Crystal; Space group; Functional; Remark; Calculated band gap Eg [eV]
C28H32N6; P-1; HSE06; -; 4.49
Ta2Co2GaSb; I-42d; HSE06; -; 1.43
Na3Fe2PdO6; C2/m; HSE06; -; 2.69
Tl2TbDyS4; P2/m; HSE06; 4f levels left out; 2.06